Formula; Symmetry; Case; Theory; Quadrupole splitting ΔE_Q of Ir [mm/s]; zz component of the Ir electric-field-gradient tensor in its principal axis system [×10²¹ V/m²]; η_Q(Ir)
orthorhombic SrNiIrAl5; Imm2, #44; 193Ir Mössbauer parameters; r²SCAN; -0.67; -4.26; 0.35